Simulation summary

| formula | space group | case | functional | net spin moment of the cell [μB] | largest spin moment on one atom [μB] |
|---|---|---|---|---|---|
| GaAl₃PAs₃ | No. 38 | neutral Ga-on-P antisite, periodic cell with 64 atoms | DFT-LDA | 0.004 | 0.001 |